Computed values

With r2SCAN, we obtain for monoclinic ordered K0.5Na0.5VO3 (C2/c) (remark: without LO-TO splitting) an ω_max(Γ) of 990 cm^-1.
With r2SCAN, we obtain for tetragonal NbSrKO4 (P4/nmm) (remark: without LO-TO splitting) an ω_max(Γ) of 804 cm^-1.
Calculations on CdAsS3 (C2/m) with r²SCAN+rVV10 (remark: without LO-TO splitting) yield an ω_max(Γ) of 420 cm^-1.
Calculations on tetragonal LiNa2PS4 (I-42m) with r²SCAN+rVV10 (remark: without LO-TO splitting) yield an ω_max(Γ) of 537 cm^-1.